First-principles data

1. Se3 Sn1 Sr1 [No. 5]: DFT-PBEsol calculated band gap 0.0 eV
2. As4 Bi1 La5 [No. 139]: DFT-PBEsol calculated band gap 0.0 eV
3. Fe5 Ni2 Pd1 Pt2 (110) [No. 47], slab thickness = 4.3 Å: DFT-HSE06 calculated band gap 0.0 eV
4. Ge2 Mo1 W1 (112̄0) [No. 187], slab thickness = 9.5 Å: DFT-HSE06 calculated band gap 0.0 eV
5. Hf1 Pt2, thin (101)-oriented layer, film thickness ca. 13 Å, Miller indices {301} in the underlying tetragonal lattice, Ni substitution at the outermost Pt positions: DFT-PBEsol calculated band gap 0.0 eV
6. WMoTe4 [Cmm2]: DFT-r2SCAN calculated band gap 1.1 eV
7. La2 Mg1 O4 [No. 64]: DFT-HSE06 calculated band gap 4.9 eV
8. S1 Si1 Y2 (101) [No. 141], slab thickness = 10.1 Å: DFT-HSE06 calculated band gap 0.0 eV